{"formula": "Mo2WNbS8", "sg": "P3m1", "case": "Bi on the Mo site (site 2 of 2), 1 of 6 replaced", "xc": "GFN1-xTB (tight binding)", "remark": "doubtful: it relaxed to a cell whose proportions differ from the given one's by over 8%", "average DOS within approximately ±0.4 eV of the Fermi level [states/eV per atom]": 0.351}
{"formula": "Ga4As3N", "sg": "P-43m", "xc": "PBE+D3", "formation energy referenced to the F-43m phases of GaAs and GaN [meV atom⁻¹]": 186.0}
{"formula": "IrTiO4", "sg": "Cmmm", "case": "neutral Ti-on-Ir antisite defect, 24 atoms/cell", "xc": "PBEsol", "average DOS within approximately ±0.4 eV of the Fermi level [states/eV per atom]": 0.335}
{"formula": "SnSi3C4", "sg": "P-43m", "xc": "r²SCAN", "formation energy per atom [eV per atom]": 0.01}